Computed values

At the PBEsol level, a (1 1 0) slab of TaNbC<sub>2</sub> (P4/mmm, #123) (6.6 Å film) (remark: doubtful) shows a N(E) within ~0.2 eV of E<sub>F</sub> of 0.423 states/eV per atom.

According to PBEsol, a (11-20) slab of CSi<sub>3</sub> (R3m, #160) (9.9 Å film) has a N(E) within ~0.2 eV of E<sub>F</sub> of 0.306 states/eV per atom.

At the PBEsol level, a (1 1 0) slab of 3C-Ag (4.4 Å film) shows a N(E) within ~0.2 eV of E<sub>F</sub> of 0.316 states/eV per atom.

At the r2SCAN level, a (1 1 0) slab of EuS (Fm-3m, #225) (6.1 Å film) shows a N(E) within ~0.2 eV of E<sub>F</sub> of 1.624 states/eV per atom, a spin polarisation near the Fermi level of 100 % and a largest local magnetic moment (spin contribution) of 6.588 μB.